{"compound": "IGZO (InGaZnO₄)", "space_group": "P2/m", "system": "Ga and Zn ordered in rows, atom: O with 2 Ga at 1.89 to 1.90 Å and 2 Zn at 1.99 to 2.34 Å", "method": "r2SCAN ΔSCF", "remark": "such values missed their lab check", "O 1s core-level shift with respect to the site-averaged pristine bulk value [eV]": 0.27}